Within HSE12s, the (11-20) surface of CdGaSbTe (R3m) (8.8 Å film) is found to have an ionization energy of 5.4 eV.
perovskite calcium hafnium sulfide (100) (13.9 Å slab) was studied in HSEsol, where its ionization energy equals 6.8 eV.
Within N12, marcasite-type osmium ditelluride (010) (6.4 Å slab) is found to have an ionization energy of 4.5 eV.
The (110) face of strontium platinum hydride (Sr2PtH6) (Cmce, No. 64) (7.7 Å slab) was studied in DFT-PBEsol, where its ionization energy equals 3.8 eV.
Within DFT-HSE06, the (100) surface of Cd3S2Te (Imm2) (8.5 Å film) is found to have an ionization energy of 6.3 eV.
Within DFT-PBEsol, the (100) face of barium magnesium yttrium oxide (BaMgY2O5) (Immm, No. 71) (5.6 Å slab) is found to have an ionization energy of 3.8 eV.
The (010) surface of IrIn2BiO8 (Cmmm) (6.9 Å film) was studied in DFT-r2SCAN (remark: not the ground state), where its ionization energy equals 6.7 eV.
Within DFT-HSE06, a (010) film of HgGa2Se2 (about 9 Å thick ({11-20} on the underlying hexagonal axes), with Te for the outermost Se) is found to have an ionization energy of 5.0 eV.